Simulation summary

1. Zr2HfO6 [C2], -2.4% uniaxial strain along [100]: PBE0@PBE calculated smallest direct gap 6.926 eV
2. Hf2SSe2Te [P3m1], P3m1 order with 40% unlike pairs: PET-OMAD-S (machine-learned potential) (remark: doubtful: it includes the strain energy of another functional's geometry) relative energy taking the P3m1 atomic ordering with 20% unlike-species pairs as zero 0.290 meV/atom